First-principles data

trigonal Ge2 Mg1 Rh2 Y1 (P$\bar{3}$m1) by DFT (r2SCAN) => calculated energy band gap 0.00 eV
orthorhombic Cd1 Hg2 Te3 (F222) by DFT (r2SCAN) => calculated energy band gap 0.00 eV
C4H12P10S8 (P-1), at 2 GPa by rVV10 => calculated energy band gap 0.43 eV
Ga2SSe2 (C2/m) by DFT (r2SCAN) => calculated energy band gap 0.57 eV
tetragonal Ge1 Mo1 Si3 W1 (P4mm), +0.75% biaxial strain in the (001) plane by DFT (r2SCAN) => calculated energy band gap 0.00 eV
tetragonal Al4 Co1 Ni2 Ti1 (P4/mmm) by DFT (LDA) => calculated energy band gap 0.00 eV
orthorhombic Pu1 Si1 (Pnma) by PBEsol+SOC => calculated energy band gap 0.00 eV
orthorhombic Co1 Cu3 Ni1 (Imm2) by hybrid DFT (HSE06) => calculated energy band gap 0.00 eV
monoclinic As2 C2 F12 N2 Te4 (P2$_1$/c), at 8 GPa by DSH => calculated energy band gap 2.23 eV
orthorhombic Ba2 F12 Hf1 Zr1 (C222) by M08-SO => calculated energy band gap 12.36 eV
4H-ZnS, -0.5% biaxial strain in the (11-20) plane by hybrid DFT (HSE06) => calculated energy band gap 3.39 eV [experiment: unstrained ZnS (4H, P63mc): band gap = 3.85 eV]
trigonal Ag2 Ba1 C2 O6 (P$\bar{3}$) by DFT (LDA) => calculated energy band gap 2.21 eV
tetragonal Co3 Ge4 Ru1 Y2 (P$\bar{4}$m2) by DFT (PBEsol) => calculated energy band gap 0.00 eV
tetragonal C1 Fe2 Ru1 Zn1 (P4/mmm), +3.6% uniaxial strain along [001], other dimensions held by PBEsol+DMFT => calculated energy band gap 0.00 eV
monoclinic Al7 Ni1 Rh2 Ru4 (C2/m), at 6 GPa by hybrid DFT (HSE06) => calculated energy band gap 0.00 eV
K2PdCu2Cl8 (C2/m) by hybrid DFT (HSE06) => calculated energy band gap 2.21 eV